First-principles data

Within optB88-vdW, an isolated sheet of Hf<sub>2</sub>ZrS<sub>6</sub> in C2/m (1 layer) is found to have an electron affinity (EA) of 5.57 eV.
ordered Hf<sub>0.5</sub>Zr<sub>0.5</sub>GeO<sub>4</sub> in I-4 was studied in HSE06@PBE, where its theoretical E<sub>gap</sub> equals 6.11 eV.
Within MACE-MPA-0 (machine-learned potential), neutral gold on the lithium site (next to 4 Ge and 4 Li) in Li<sub>2</sub>AuGe in F-43m (32-atom cell, from the pure elements) is found to have a formation energy E<sub>f</sub> of 0.90 eV.
GeHf<sub>2</sub>O<sub>6</sub> in C222 was studied in MACE-MPA-0 (machine-learned potential), where its max. Γ phonon freq. (computed cell) equals 893.9 1/cm.
Within WC, NiAs-type chromium monoantimonide(10-10) surface (10.3 Å film) (remark: doubtful: it includes the strain energy of another functional's geometry) is found to have a γ<sub>surf</sub> of 1.16 J/m².
Within r2SCAN+D3(BJ), ordered InS<sub>0.5</sub>Se<sub>0.5</sub> in Cm is found to have a theoretical E<sub>gap</sub> of 0.95 eV.
beta-LiAg(110) surface in Pm-3m (6.7 Å film) was studied in r2SCAN, where its average nearest-neighbor distance ⟨d<sub>NN</sub>⟩ equals 2.656 Å, its geometric slab thickness excluding atomic radii equals 4.753 Å and its shortest interatomic distance d<sub>min</sub> equals 2.579 Å.
Within MACE-MPA-0 (machine-learned potential), ZrTaIr<sub>2</sub>Si<sub>2</sub> in Pmn2<sub>1</sub> is found to have a lowest zone-center optical phonon frequency (negative if imaginary) of 88.94 1/cm.
TaW<sub>2</sub>(001) surface in Fmmm (20.2 Å film) was studied in LDA (remark: doubtful: it includes the strain energy of another functional's geometry), where its γ<sub>surf</sub> equals 3.60 J/m².
A neutral vacant aluminum site in GaAlO<sub>3</sub> in R32 (40-atom cell) was studied in PBE, where its net magnetic moment of the simulation cell (spin only) equals 3 Bohr magnetons and its largest on-site spin moment equals 0.332 Bohr magnetons.
Within PBEsol, Be<sub>9</sub>Mg<sub>2</sub>Ga in P-62m is found to have a theoretical E<sub>gap</sub> of 0.00 eV.
Within PBE+D3(BJ), an isolated sheet of MoReS<sub>4</sub> in C2/m (2 layers) is found to have an average nearest-neighbor distance ⟨d<sub>NN</sub>⟩ of 2.388 Å, a thickness t measured between outermost atomic centres of 9.315 Å and an average layer spacing d<sub>avg</sub> of 6.029 Å.
A lithium atom occupying a cadmium lattice site in CdB<sub>4</sub>Sn in Pmmm (1 in 4) was studied in r2SCAN, where its density of states within about 0.4 eV of the Fermi energy equals 0.247 states/eV per atom.
Within PBE, a neutral vacant titanium site (site 1 of 2) in ordered TiSi<sub>0.75</sub>Ge<sub>0.25</sub> in Fmmm (32-atom cell) is found to have a density of states within about 0.4 eV of the Fermi energy of 0.682 states/eV per atom.
An isolated sheet of VCrBr<sub>3</sub>Cl<sub>3</sub> was studied in HSE06, where its largest on-site spin moment equals 3.039 Bohr magnetons.
Si<sub>4</sub>GeC<sub>3</sub> in P-43m was studied in PBE+D2 (remark: doubtful), where its density of states within about 0.4 eV of the Fermi energy equals 0.117 states/eV per atom.